Ga3B2P5 (space group Imm2) was studied in GGA-PBEsol (remark: doubtful), where its average ε∞ equals 11.02, its mean κ_lat (T = 300 K) equals 43.43 W m-1 K-1, its orientation-averaged phonon thermal conductivity at 300 K for isotopically pure material equals 45.82 W m-1 K-1 and its direction-averaged n(0) equals 3.319.

Cs3Bi3SeS5 (space group Cm) was studied in GGA-PBEsol (remark: doubtful), where its average ε∞ equals 8.127 and its direction-averaged n(0) equals 2.851.